Computed values

With HSE06, we obtain for Si₅O₂₅P₆ (No. 148) a volume of 12.1 Å³/atom.
With r²SCAN+rVV10, we obtain for VBiCa₂O₆ (No. 36) a volume of 14.4 Å³/atom.